DFT results

At the a collision-limit estimate on ωB97M-V//PBE0-D3(BJ) with Lindemann falloff level, the gas-phase reaction Pt(CH3)2(CO)2 → Pt(CH3)(CO)2 + CH3 (remark: not checked against measurements) shows a log k upper limit (base 10, k in s⁻¹) at 300 °C and 100 Pa N2 of -6.6.

At the HSE06-D3(BJ)//r2SCAN+rVV10 with a ωB97M-V cluster correction level, the reaction C-H* + HfCl4 → C-HfCl3* + HCl (ligand exchange on a hydrogen-ended surface) on diamond(111), with one H on each top C atom (0.88 nm² cell) (remark: not checked against measurements) shows an activation energy with respect to the adsorbed reactant of 3.60 eV, a saddle-point energy relative to the separated reactants of 3.12 eV, a reverse barrier from the adsorbed products of 1.17 eV and an Ea,overall incl. desorption (largest energy increase from any state to a later one) of 3.60 eV.

According to DFT (r2SCAN), an O atom (bonded to 1 In, 1 Ga and 2 Zn; 3.58 Å from the defect) at an O vacancy (charge 0; the missing O was bonded to 1 In, 1 Ga and 2 Zn; nearest metals Ga at 1.7 Å, In at 1.8 Å, Zn at 2.5 Å, Zn at 2.6 Å and Ga at 3.4 Å) in a-InGaZnO4 obtained at a quenching rate of 270 K ps⁻¹ (remark: not checked against measurements; a learned potential made the glass; with the core hole its sign may differ) has an O 1s BE shift (initial state only) vs. mean O BE of the defect-free film of 0.38 eV and a change in the atom's initial-state O 1s binding energy on introducing the defect of 0.10 eV.

According to RPBE//rev-vdW-DF2, the reaction SiF* → F* + Si* on Si/Ti-terminated C54-TiSi2(131) (axes a < b < c) (remark: the saddle is mainly another motion than the bond's breaking) has an ETS − EIS, with the adsorbed reactant as initial state of 0.12 eV.

According to LAK on r2SCAN geometries, an O vacancy (charge +1; the missing O was bonded to 2 Ga and 1 Zn; nearest metals Ga at 1.6 Å, Ga at 1.8 Å, Zn at 2.5 Å, Ga at 3.4 Å and Zn at 3.5 Å) in amorphous indium gallium zinc oxide with an atomic ratio of In:Ga:Zn = 1:3:6 (remark: not checked against measurements; a learned potential made the glass; this form is never the stable one in HSE06) has an rms EPR linewidth ΔB_rms (whole pattern, In, Ga and H hyperfine structure) of 42.7 mT, a standard deviation of the complete electron paramagnetic resonance line shape from hyperfine coupling to all indium, gallium and hydrogen nuclei but the single largest contributor of 19.3 mT and a normalized participation ratio of the spin density (~150-atom cell) of 0.061.

At the RPBE ΔSCF on r2SCAN+rVV10 geometries level, a Ni atom (bonded to 4 C, and to 2 Ni and 2 Al of the surface) of intact adsorbed Ni(CO)4 on clean (110)-oriented NiAl surface (areal coverage of 1.08 per square nanometer) (remark: its lab check passed, but had no case like this; partly dissociated, with a bond stretched by over 18%; at best metastable, as a reacted form is lower; less sure for a transition metal in a compound) shows a Ni 2p3/2 core-level binding energy relative to EF (calibrated against one experimental peak) of 854.15 eV and a ΔBE(Ni 2p3/2) vs. the substrate peak of 1.28 eV.

At the DFT (PBEsol) level, ruthenium aluminide (Pm-3m) (relaxed [111] tensile loading at a fixed hydrostatic pressure of 8 GPa, with the pressurized crystal as the stress and strain reference) (remark: past the first instability in r2SCAN) shows a true tensile stress at 30% strain of 27.5 GPa.

At the DFT (LDA) level, Er-doped wurtzite AlN with Er on 16.7% of cation sites (fully relaxed, single Al40Er8N48 SQS, single domain) (remark: not checked against measurements) shows a piezoelectric coefficient e33 of 1.96 C/m2, a piezoelectric coefficient e31 of -0.77 C/m2, a piezoelectric coefficient e15 of -0.39 C/m2 and an e31,f of -1.66 C/m2.

According to DFT (r2SCAN), (111) cleavage through a layer of substitutional W on Al sites in aluminum (Fm-3m) (W areal density 3.63 nm⁻², i.e. 1 per 4 in-plane primitive cells, uncharged cell, interlayer spacing 2.30 Å at the cut) (remark: this method missed its lab check) has a change in relaxed cleavage energy per tungsten atom (energy of segregation from the crystal to the cleaved surface, negative means embrittlement) of 0.55 eV and a relative change in relaxed W_sep vs. the pure crystal of 17.0 %.

At the HSE06 on r2SCAN geometries level, a Zn atom (bonded to 4 O; 3.71 Å from the defect) at an O vacancy holding one H (charge -1; as H on metal; the missing O was bonded to 3 In and 1 Ga; nearest metals Ga at 1.7 Å, In at 2.4 Å, In at 2.6 Å, In at 2.9 Å and In at 3.4 Å) in amorphous In-Ga-Zn oxide (In:Ga:Zn = 3:1:1) (remark: such values missed their lab check; a learned potential made the glass; it may ionize in a larger cell; metals trap two of the electrons, and in HSE06 such forms are almost never as stable as charge +1; includes a lasting rearrangement of the glass) shows a ⁶⁷Zn NQCC (C_Q) of -28.0 MHz.

At the DFT (r2SCAN) level, a periodically ordered alloy containing 1 Ti_Si per 16 Si lattice sites in silicon (Fd-3m) (Si15Ti (F-43m), uncharged cell, stretched in the [111] direction with all other strains free to relax) shows an elastic strain energy per atom under a tensile strain of 15% of 176.3 meV per atom, an elastic strain energy per atom under a tensile strain of 17.5% of 229.7 meV per atom, an elastic strain energy per atom under a tensile strain of 18.4% of 250.4 meV per atom, an elastic strain energy per atom under a tensile strain of 20% of 284.1 meV per atom and an elastic strain energy per atom under a tensile strain of 22.5% of 335.7 meV per atom.

According to scalar-relativistic r2SCAN, a single gas-phase pair of neutral Ti and Br atoms (lowest unrestricted SCF solution located) has an expectation value of S² at a separation of 0.25 Å of 0.75, an expectation value of S² at a separation of 0.3 Å of 0.76, an expectation value of S² at a separation of 0.35 Å of 0.76, an expectation value of S² at a separation of 0.4 Å of 0.75, an expectation value of S² at a separation of 0.45 Å of 0.75 and an expectation value of S² at a separation of 0.5 Å of 0.75.

At the G0W0@r2SCAN + r2SCAN+rVV10 relaxation energies level, the point defect P_B in hexagonal boron nitride (remark: an unsure finite-size correction; the host's gap may be too narrow; not converged with the cell's size; not checked against measurements) shows a (+2/+1) CTL above the VBM of 1.64 eV.

According to RPBE//rev-vdW-DF2, RhF4 on Al/Rh-terminated RhAl(110) (remark: the same calculation in rev-vdW-DF2 missed its lab check) has an Ead (negative = bound) of -5.20 eV and a formation energy referenced to solid Rh and gas-phase HF and H2 of -0.53 eV.

According to transition-state theory on optB88-vdW//r2SCAN+rVV10, the reaction Ta(NtBu)(NMe2)3 → Ta(NMe2)3* + NtBu* (Ta(NtBu)(NMe2)3 = (tert-butylimido)tris(dimethylamido)tantalum) on pristine Ru(0001) (A = 1.01 nm², P = 10 Pa) (remark: r2SCAN+rVV10 missed its lab check on sticking probabilities; crowded by its periodic images; with estimated vibrations) has a log10(k/s⁻¹) from the adsorbed state at 250 °C of 5.8.

At the B2GP-PLYP-D3(BJ)//ωB97X-D3(BJ) level, the gas-phase dissociative electron attachment e⁻ + SiH(NMe2)2 → SiH(NMe2) + NMe2⁻ (remark: not checked against measurements) shows a thermodynamic threshold energy at 0 K of 1.77 eV.